Computed values

* bare Ru(0001), HfCl4 adsorbed on a full inhibitor layer of benzotriazole (bound by benzotriazole → C6H5N3*; 1.9 per nm²), less one molecule per cell,, 1.57 nm² cell: r²SCAN+rVV10 shortest chlorine–ruthenium distance, from the molecule to the surface 2.50 Å, minimum interatomic distance between Hf of the adsorbed molecule and N of the inhibitor layer 2.14 Å, shortest hafnium–ruthenium distance, from the molecule to the surface 2.63 Å, vertical position of the precursor's Hf atom relative to the topmost non-hydrogen atom of the unperturbed layer, positive above 0.2 Å, adsorbate net charge from Bader analysis -0.22 e